Computed values

* near-interface Si dangling-bond defect backed by one Si and two O in SiO₂ on Si(111), 1.4 Å into the amorphous SiO2 from interface 1, total charge 0, reaction: Si-H → bare Si + H in a nearby bond: DFT-HSE06 (remark: one path at one site in one model; the end is hardly a minimum; the products have a lower arrangement; this method missed its lab check) reverse barrier 0.03 eV, ΔE_rxn 3.41 eV
* a Si dangling bond (backed by three C) near the interface of nitrided SiO2 on the polar faces of 4H-SiC, 0.7 Å into the 4H-SiC from interface 1, the Si face, (0001), of 4H-SiC against nitrided SiO2, total charge 0, reaction: Si• + NH3 → Si-NH2 + H: r2SCAN+rVV10 (remark: one path at one site in one model; the bonds that change differ from those named; not checked against measurements) reverse barrier 0.30 eV